Computed values

With DFT-r2SCAN, we obtain for a (101) slab of CoPt2 intermetallic (space group I4/mmm, tetragonal) (Pt-terminated, with Pt beneath and, on the other side, Co-terminated, with Pt beneath) a γ_avg of 2.08 J/m2 and a half the trace of the mean surface stress tensor (tensile positive) of 1.5 N/m.

Calculations on a (0001) slab of YbAuIn intermetallic (space group P-62m, hexagonal) (Yb3Au-terminated, with Au2In3 beneath and, on the other side, Au2In3-terminated, with Yb3Au beneath) with DFT-r2SCAN yield a γ_avg of 1.06 J/m2 and a half the trace of the mean surface stress tensor (tensile positive) of 0.7 N/m.

With DFT-r2SCAN, we obtain for a (101) slab of ordered W0.25Mo0.75 (space group Immm, orthorhombic) (W-terminated, with Mo beneath and, on the other side, Mo-terminated, with Mo and Mo beneath) a γ_avg of 3.54 J/m2 and a half the trace of the mean surface stress tensor (tensile positive) of 3.2 N/m.

Calculations on a (11-1) slab of Cu2CdSnTe3S (space group Cm, monoclinic) (terminated by a half-occupied layer of Cd, with S beneath and, on the other side, terminated by a half-occupied layer of Cd, with Te beneath) with r2SCAN+rVV10 yield a γ_avg of 0.54 J/m2 and a half the trace of the mean surface stress tensor (tensile positive) of 0.1 N/m.

Calculations on a (001) slab of FeCo3 intermetallic (space group P4/mmm, tetragonal) (Co-terminated, with Co and Co beneath and, on the other side, Co-terminated, with Fe, Co and Fe beneath) with DFT-r2SCAN yield a γ_avg of 2.75 J/m2 and a half the trace of the mean surface stress tensor (tensile positive) of 2.7 N/m.

With r2SCAN+rVV10, we obtain for a (001) slab of La2PS (space group P4/mmm, tetragonal) (LaS-terminated, with LaP beneath and, on the other side, LaP-terminated, with LaS beneath) a γ_avg of 0.86 J/m2 and a half the trace of the mean surface stress tensor (tensile positive) of 1.2 N/m.

Calculations on a (110) slab of BeSnAsP (space group I2_12_12_1, orthorhombic) (As-terminated, with BeSn beneath and, on the other side, P-terminated, with BeSn beneath) with DFT-r2SCAN yield a γ_avg of 0.90 J/m2, a bulk CBM minus lowest unoccupied surface-state energy of 0.45 eV and a half the trace of the mean surface stress tensor (tensile positive) of 0.5 N/m.

With DFT-r2SCAN, we obtain for a (010) slab of La5V3O7S6 (space group Pmmn, orthorhombic) (O-terminated, with La beneath and, on the other side, LaVOS2-terminated, with O beneath) a γ_avg of 0.96 J/m2 and a half the trace of the mean surface stress tensor (tensile positive) of 1.8 N/m.

Calculations on the (001) surface of Cu2ZnSnTe2Se2 (space group C2) (ending in half a plane of Zn over Te) with r2SCAN+rVV10 yield a γ_avg of 0.58 J/m2 and a half the trace of the mean surface stress tensor (tensile positive) of 0.1 N/m.

Calculations on a (101) slab of SrFeCoGe2 (strontium iron cobalt germanide) (space group I-4m2, tetragonal) (Ge-terminated, with Co beneath and, on the other side, Ge-terminated, with Fe beneath) with DFT-r2SCAN yield a γ_avg of 1.16 J/m2 and a half the trace of the mean surface stress tensor (tensile positive) of 0.2 N/m.

Calculations on a (001) slab of Sr2AuAl7 intermetallic (space group P4mm, tetragonal) (terminated by a half-occupied layer of Sr, with Al beneath) with DFT-r2SCAN yield a γ_avg of 1.14 J/m2 and a half the trace of the mean surface stress tensor (tensile positive) of 0.7 N/m.

With DFT-r2SCAN, we obtain for a (11-23) slab of trigonal LaSc3(BO3)4 (O-terminated, with 2 O, O and La beneath and, on the other side, O-terminated, with 2 O and B beneath) a γ_avg of 1.12 J/m2, an energy of filled surface states above the top of the valence band of 0.62 eV, a bulk CBM minus lowest unoccupied surface-state energy of 0.47 eV and a half the trace of the mean surface stress tensor (tensile positive) of 0.5 N/m.

Calculations on a (001) slab of Sr3Zn3Al intermetallic (space group C2/m, monoclinic) (Sr-terminated, with Al beneath and, on the other side, SrZn-terminated, with SrZn, SrZn and SrZn beneath) with DFT-r2SCAN yield a γ_avg of 0.59 J/m2 and a half the trace of the mean surface stress tensor (tensile positive) of 0.7 N/m.

With DFT-r2SCAN, we obtain for a (11-1) slab of ordered Mg0.25Zn0.75O (space group Cm, monoclinic) (Zn2O2-terminated, with MgZnO2 beneath and, on the other side, MgZnO2-terminated, with Zn2O2 beneath) a γ_avg of 1.20 J/m2, an energy of filled surface states above the top of the valence band of 0.20 eV and a half the trace of the mean surface stress tensor (tensile positive) of -1.1 N/m.

Calculations on a (210) slab of La5Ir4Sn10 intermetallic (space group P4/mbm, tetragonal) (terminated by Sn (out of LaSn2), with LaIrSn (out of LaIr2Sn2), LaSn, LaSn (out of LaSn2) and Sn beneath and, on the other side, terminated by Sn (out of LaSn2), with IrSn (out of LaIr2Sn2), LaSn, LaSn (out of LaSn2) and Sn beneath) with DFT-r2SCAN yield a γ_avg of 1.17 J/m2 and a half the trace of the mean surface stress tensor (tensile positive) of 1.3 N/m.

Calculations on a (110) slab of Y11In6Ge4 (yttrium indium germanide) (space group I4/mmm, tetragonal) (terminated by Y2In (out of Y4In), with Y5Ge2 beneath and, on the other side, terminated by 2 Y (out of Y4In), with Y4In6Ge2 beneath) with DFT-r2SCAN yield a γ_avg of 1.26 J/m2 and a half the trace of the mean surface stress tensor (tensile positive) of 0.8 N/m.

With r2SCAN+rVV10, we obtain for the (001) surface of Ag2TeSe3 (space group Cc) (ending in half a plane of Se over Ag2Te and, on the other side, ending in half a plane of Se over Se) a γ_avg of 0.59 J/m2 and a half the trace of the mean surface stress tensor (tensile positive) of 0.5 N/m.

Calculations on a (0001) slab of Co6Sn4B (cobalt tin boride) (space group P6_3/mmc, hexagonal) (terminated by 2 Sn, with 3 Co beneath and, on the other side, terminated by 3 Co, with Sn beneath) with DFT-r2SCAN yield a γ_avg of 1.06 J/m2 and a half the trace of the mean surface stress tensor (tensile positive) of 0.6 N/m.

Calculations on the (100) surface of Mg2TiRh5B2 (space group P4/mbm) (ending in Mg over Rh and, on the other side, ending in B over Rh) with DFT-r2SCAN yield a γ_avg of 2.14 J/m2 and a half the trace of the mean surface stress tensor (tensile positive) of 0.9 N/m.

Calculations on a (113) slab of Ag2CdSiTe2Se2 (space group Fmm2, orthorhombic) (Ag-terminated, with Se beneath and, on the other side, Te-terminated, with Si beneath) with r2SCAN+rVV10 yield a γ_avg of 0.40 J/m2 and a half the trace of the mean surface stress tensor (tensile positive) of 0.5 N/m.

Calculations on a (100) slab of Ni3Pt5 intermetallic (space group P4/mmm, tetragonal) (Ni2Pt2-terminated, with NiPt3 beneath and, on the other side, NiPt3-terminated, with Ni2Pt2 beneath) with DFT-r2SCAN yield a γ_avg of 2.18 J/m2 and a half the trace of the mean surface stress tensor (tensile positive) of 1.2 N/m.

Calculations on a (11-1) slab of LuYO3 (lutetium yttrium oxide) (space group C2, monoclinic) (O-terminated, with LuO, O and 2 Y beneath and, on the other side, LuO3-terminated, with Lu2YO3 beneath) with DFT-r2SCAN yield a γ_avg of 1.40 J/m2, an energy of filled surface states above the top of the valence band of 0.20 eV, a bulk CBM minus lowest unoccupied surface-state energy of 0.72 eV and a half the trace of the mean surface stress tensor (tensile positive) of 0.4 N/m.

Calculations on a (001) slab of Y4PdPt3 intermetallic (space group Pm, monoclinic) (Y-terminated, with Pt, Pt, Y and Y beneath and, on the other side, Y-terminated, with Pd beneath) with DFT-r2SCAN yield a γ_avg of 1.40 J/m2 and a half the trace of the mean surface stress tensor (tensile positive) of 1.5 N/m.

Calculations on the (100) surface of SrLa3MgAlO8 (space group Amm2) (ending in half a plane of O over SrLaAlO2 and, on the other side, ending in half a plane of O over La2MgO2) with DFT-r2SCAN yield a γ_avg of 1.27 J/m2, an energy of filled surface states above the top of the valence band of 0.23 eV and a half the trace of the mean surface stress tensor (tensile positive) of 1.1 N/m.

With r2SCAN+rVV10, we obtain for the (100) surface of KEuCu2Te4 (space group P4mm) (ending in KCuTe2 over EuCuTe2 and, on the other side, ending in EuCuTe2 over KCuTe2) a γ_avg of 0.48 J/m2 and a half the trace of the mean surface stress tensor (tensile positive) of 0.4 N/m.

Calculations on the (111) surface of Ni2VAl (space group Fm-3m) (ending in V over Ni and, on the other side, ending in Ni over Al) with DFT-r2SCAN yield a γ_avg of 2.55 J/m2 and a half the trace of the mean surface stress tensor (tensile positive) of 1.6 N/m.

With DFT-r2SCAN, we obtain for a (0001) slab of hexagonal Laves phase ReBe2 (terminated by 3 Be, with Re beneath and, on the other side, Re-terminated, with Be beneath) a γ_avg of 2.93 J/m2 and a half the trace of the mean surface stress tensor (tensile positive) of 1.8 N/m.

With DFT-r2SCAN, we obtain for the (101) surface of RuIrPdPt (space group P4mm) (ending in Ru over Pt and, on the other side, ending in Ir over Pd) a γ_avg of 2.47 J/m2 and a half the trace of the mean surface stress tensor (tensile positive) of 3.4 N/m.

With DFT-r2SCAN, we obtain for a (100) slab of SrCu3Ru4O12 (strontium copper ruthenium oxide) (space group Im-3, cubic) (SrCu3O4-terminated, with 2 O beneath and, on the other side, terminated by 2 O, with 2 O and 4 Ru beneath) a γ_avg of 1.41 J/m2 and a half the trace of the mean surface stress tensor (tensile positive) of 0.3 N/m.

With DFT-r2SCAN, we obtain for a (010) slab of Cu3Nb(PO4)4 (space group Pm, monoclinic) (terminated by 2 O, with CuNbP2O4 beneath and, on the other side, terminated by 2 O, with Cu2P2O4 beneath) a γ_avg of 0.49 J/m2 and a half the trace of the mean surface stress tensor (tensile positive) of 0.8 N/m.

With DFT-r2SCAN, we obtain for a (100) slab of TiRuRhGa intermetallic (space group F-43m, cubic) (RuRh-terminated, with TiGa beneath and, on the other side, TiGa-terminated, with RuRh beneath) a γ_avg of 2.89 J/m2 and a half the trace of the mean surface stress tensor (tensile positive) of 3.2 N/m.

With DFT-r2SCAN, we obtain for the (110) surface of Sc2TaRu3 (space group Cmmm) (ending in Sc over Ru and Sc and, on the other side, ending in Ru over Ta) a γ_avg of 2.58 J/m2 and a half the trace of the mean surface stress tensor (tensile positive) of 0.9 N/m.